DFT results

orthorhombic Ti<sub>4</sub>AgCu<sub>3</sub>Al<sub>4</sub> [#38], neutral aluminum vacancy (next to 1 Ag, 2 Al, 3 Cu and 6 Ti), 36-atom simulation cell
functional: r2SCAN
average outward movement of the atoms coordinating the defect site: -0.038 Å
largest displacement magnitude among host-lattice atoms: 0.133 Å

triclinic In<sub>2</sub>Ga<sub>5</sub>As<sub>2</sub>Sb<sub>5</sub> [#1]
functional: HSE06
computed maximum bandgap in the neighbourhood of the Fermi energy: 0.301 eV
computed HOMO-LUMO gap: 0.301 eV

shandite-type Pd<sub>3</sub>Pb<sub>2</sub>Se<sub>2</sub>, antimony incorporated on the lead sublattice (6-fold site), 1 in every 8 substituted
functional: TM
density of states within about 0.4 eV of the Fermi energy: 0.363 states/eV per atom

monoclinic TaAu<sub>5</sub> [#12], (100) facet, 11.9 Å thick film
functional: r²SCAN+rVV10
vacuum work function: 4.60 eV

rhombohedral NaNbO<sub>3</sub> [#161], mercury incorporated on the sodium sublattice, 1 in every 8 substituted
functional: PBEsol
unit-cell edge length a: 5.523 Å
lattice constant c: 13.74 Å
average distance from the dopant site to its 6 nearest neighbors: 2.643 Å
volumetric strain based on volume per atom: 1.423 %

tetragonal Co<sub>2</sub>Pt<sub>2</sub>NiAl [#99]
functional: PBEsol
elastic modulus C<sub>13</sub>: 190.5 GPa
elastic modulus C<sub>33</sub>: 254.9 GPa
elastic modulus C<sub>44</sub>: 149.7 GPa
maximum site-projected spin moment: 1.874 μ_B
Poisson's ratio (Voigt–Reuss–Hill average): 0.301
v<sub>L</sub> (polycrystal): 5.214 km s⁻¹

La2PdGe2 [C2/m], neutral Pd-on-La antisite (8-fold site), 30-atom cell
functional: r2SCAN
average outward movement of the atoms coordinating the defect site: 0.004 Å
largest displacement magnitude among host-lattice atoms: 0.246 Å

monoclinic In<sub>4</sub>BSb<sub>5</sub> [#8], cadmium incorporated on the indium sublattice (site 1 of 2), 1 in every 12 substituted
functional: r²SCAN+rVV10
substitutional energy: 0.47 eV

Mg3LaY2Zn6In3 [C2]
functional: PBEsol
ΔH<sub>f</sub>: -0.32 eV atom⁻¹

orthorhombic In<sub>3</sub>N<sub>2</sub>P [#44], (100) facet, 5.6 Å thick film
functional: r2SCAN
electron affinity (EA): 4.38 eV

TiMo4 [R-3m], (0001) surface, 9.1 Å film
functional: r2SCAN
mean distance to the closest neighbouring atom: 2.566 Å
film thickness (nucleus to nucleus): 7.601 Å
smallest interatomic separation: 2.450 Å

orthorhombic TaPt<sub>5</sub> [#65], (100) facet, 9.8 Å thick film
functional: HSE12
vacuum work function: 5.13 eV